Computed values

DFT (PBE) gives Sr2HfSnO6 (P4/m) (+0.8% uniaxial strain along [100]) (remark: doubtful) an effective mass of electrons of 0.38 m0.
DFT (PBE) gives Ca3WO6 (tricalcium tungstate) (No. 14) an effective mass of electrons of 1.15 m0.
MS2 predicts that YScO3 (Pnma) (+4.5% biaxial strain in the (001) plane) (remark: doubtful) has an effective mass of electrons of 1.35 m0.
rSCAN predicts that Pb2HfZrO6 (P4/mmm) (remark: doubtful) has an effective mass of electrons of 0.29 m0.
r2SCAN meta-GGA predicts that C3Si2 (No. 160) (+0.5% biaxial strain parallel to (0001)) has an effective mass of electrons of 0.41 m0.
DFT-LDA gives TaNbO5 (No. 6) ([001] axis strained uniaxially by -1%) (remark: doubtful) an effective mass of electrons of 0.59 m0.
DFT-LDA gives MoW3S8 (No. 44) (under biaxial strain of -3% in the (010) plane, other dimensions fixed) (remark: doubtful) an effective mass of electrons of 0.40 m0.
DFT (PBE) gives HfZrO4 (HZO) (No. 88) (+3% biaxial strain parallel to (001)) an effective mass of electrons of 0.83 m0.
AM05 gives CrMoO6 (No. 11) (under biaxial strain of -2.25% in the (001) plane, other dimensions fixed) an effective mass of electrons of 1.24 m0.
DFT (PBEsol) predicts that Sn2GeSiO8 (No. 35) has an effective mass of electrons of 0.23 m0.
DFT-LDA predicts that BaPbN2C2S2Cl2 (No. 6) ([010] axis strained uniaxially by -2.4%) has an effective mass of electrons of 0.83 m0.
GFN1-xTB (tight binding) gives SnC2Si9 (P3) (-1% biaxial strain in the (0001) plane) an effective mass of electrons of 0.52 m0.
PBE+D3(BJ) predicts that W2SSe3 (No. 31) (-2.25% biaxial strain parallel to (001)) (remark: doubtful) has an effective mass of electrons of 0.40 m0.
DFT (PBE) predicts that Ge5SiN8 (No. 166) (+1.5% biaxial strain parallel to (0001)) has an effective mass of electrons of 0.21 m0.
DFT (PBE) gives YSc3In2N6 (No. 8) (remark: doubtful) an effective mass of electrons of 0.37 m0.
DFT-LDA gives MgCdZn2O4 (No. 38) ([010] axis strained uniaxially by +1.5%) an effective mass of electrons of 0.17 m0.
DFT (PBE) gives Pb2ZrSnO6 (No. 99) an effective mass of electrons of 0.36 m0.
PBE+D3 gives Zn3S2Se (No. 156) an effective mass of electrons of 0.14 m0.
DFT (PBE) gives delafossite-type copper tantalum nitride (-1.6% biaxial strain parallel to (10-10)) (remark: doubtful) an effective mass of electrons of 0.38 m0.
DFT (PBEsol) predicts that K2TaNbO6 (No. 123) has an effective mass of electrons of 0.38 m0.
DFT (PBEsol) gives InGa2N3 (No. 156) (+3% biaxial strain parallel to (0001)) an effective mass of electrons of 0.07 m0.
DFT (PBEsol) gives HfGeO4 (hafnium germanate) (No. 115) an effective mass of electrons of 0.24 m0.
r2SCAN meta-GGA predicts that Al2ZrO5 (No. 63) (+2.25% [100]/[001] shear strain) has an effective mass of electrons of 1.51 m0.
PBE+D3(BJ) gives CaMg2Bi2 (No. 164) an effective mass of electrons of 0.05 m0.
DFT (PBE) predicts that GaAl3O6 (No. 8) has an effective mass of electrons of 0.35 m0.
r²SCAN+rVV10 predicts that ScTaO4 (scandium tantalate) (No. 14) has an effective mass of electrons of 1.42 m0.
DFT (PBE) predicts that Pb2SnTiO6 (Pmm2) (-0.8% biaxial strain in the (001) plane) has an effective mass of electrons of 0.83 m0.
LDA+U predicts that V2Mo2O11 (No. 166) has an effective mass of electrons of 0.65 m0.
WC gives YLuScAlO6 (No. 146) an effective mass of electrons of 1.95 m0.
DFT (PBEsol) predicts that CaSrSn2O6 (Amm2) has an effective mass of electrons of 0.21 m0.
DFT (PBEsol) predicts that GaAl7As4Sb4 (No. 8) (-1.5% biaxial strain parallel to (100)) has an effective mass of electrons of 0.14 m0.
DFT-LDA gives Ba2ZrTiO6 (No. 123) an effective mass of electrons of 0.69 m0.